According to r2SCAN, Zn5Ga4Al (Pmmn) has a plasma frequency of 6.18 eV, a rms Fermi velocity of 9.37 ×10⁵ m/s, a resistivity times mean free path of 12.9 ×10⁻¹⁶ Ω m², a lowest plasma frequency of 5.66 eV, a highest plasma frequency of 7.06 eV and a resistivity times mean free path along best axis of 10.4 ×10⁻¹⁶ Ω m².